Simulation summary

crystal	symmetry	functional	remark	energy of mixing from Ba3TiSn2O9 and Sr3TiSn2O9 in the P-3m1 structure [meV/atom]
Ba2SrTiSn2O9	P-3m1	HSE06	doubtful: the cell and its end members may not have kept one structure	3.144